Calculated properties

Within DFT-PBE, orthorhombic ZrTaBN (Cmcm, no. 63) is found to have a magnetic moment of 0.00 μB/atom.
Within r2SCAN+rVV10, triclinic FePSe3 (P-1, no. 2) is found to have a magnetic moment of 0.00 μB/atom.
orthorhombic TaNbAs (Pnma, no. 62) was studied in DFT-PBE, where its magnetic moment equals 0.00 μB/atom.
tetragonal AgZnPS4 (I-4, no. 82) was studied in DFT-r2SCAN, where its magnetic moment equals 0.00 μB/atom.
Within DFT-r2SCAN, rhombohedral SnCN2 (R-3m, no. 166) is found to have a magnetic moment of 0.00 μB/atom.
Within DFT-r2SCAN, TlLuCo2O6 (Pmc21) is found to have a magnetic moment of 0.00 μB/atom.
tetragonal CeMnC (P4_2/mmc, no. 131) was studied in DFT-r2SCAN, where its magnetic moment equals 0.00 μB/atom.
rhombohedral BaPb(BO3)2 (R-3, no. 148) was studied in DFT-r2SCAN, where its magnetic moment equals 0.00 μB/atom.
tetragonal Sc2FeH2 (I4/mmm, no. 139) was studied in DFT-r2SCAN, where its magnetic moment equals 0.00 μB/atom.
Within DFT-HSE06, trigonal lutetium tellurate (Lu2TeO6) (P312, no. 149) is found to have a magnetic moment of 0.00 μB/atom.
Within DFT-PBE, tetragonal LaIr2Si2 (I4/mmm, no. 139) is found to have a magnetic moment of 0.00 μB/atom.
Within r2SCAN+rVV10, monoclinic Ba3Zn2As4 (C2/m, no. 12) is found to have a magnetic moment of 0.00 μB/atom.
hexagonal LaIr3Si2 (P6/mmm, no. 191) was studied in DFT-r2SCAN, where its magnetic moment equals 0.00 μB/atom.
rhombohedral Ca2MnTeO6 (R-3, no. 148) was studied in r2SCAN+U, where its magnetic moment equals 0.00 μB/atom.
Pt3O4 (Pm-3n) was studied in DFT-PBEsol, where its magnetic moment equals 0.00 μB/atom.
orthorhombic CsTaS4 (Cmcm, no. 63) was studied in r2SCAN+rVV10, where its magnetic moment equals 0.00 μB/atom.
orthorhombic ordered AgTe0.5S1.5 (Cmc2_1, no. 36) was studied in r2SCAN+rVV10, where its magnetic moment equals 0.00 μB/atom.
triclinic CuMnO3 (P-1, no. 2) was studied in r2SCAN+rVV10, where its magnetic moment equals 0.40 μB/atom.
Within r2SCAN+rVV10, beta-silver(I) selenide is found to have a magnetic moment of 0.00 μB/atom.
Within DFT-r2SCAN, tetragonal Ba2La2Ag3O8 (I4/mmm, no. 139) is found to have a magnetic moment of 0.00 μB/atom.
trigonal LaAgCdSb2 (P3m1, no. 156) was studied in r2SCAN+rVV10, where its magnetic moment equals 0.00 μB/atom.
Ca4Ni3C5 (C2/m) was studied in DFT-r2SCAN, where its magnetic moment equals 0.00 μB/atom.
Within r2SCAN+rVV10, orthorhombic SrPbI4 (Imma, no. 74) is found to have a magnetic moment of 0.00 μB/atom.
Within DFT-r2SCAN, orthorhombic Rb2NiP2 (Cmcm, no. 63) is found to have a magnetic moment of 0.00 μB/atom.